First-principles data

optB88-vdW run on orthorhombic TaWMo4RuIr (No. 25) (remark: doubtful: it includes the strain energy of another functional's geometry) finished: energy of mixing from W2Mo4RuIr and Ta2Mo4RuIr in the Pmmm structure = -2.977 meV/atom